Simulation summary

## wurtzite GaN (P63mc), In on Ga's site next to Li on Ga's site, charge -1, spin 1/2, about Cs symmetry
HSE results
total net spin on gallium atoms: -0.02 electrons
total net spin on indium atoms: 0.00 electrons
total net spin on lithium atoms: 0.02 electrons
total net spin on nitrogen atoms: 1.00 electrons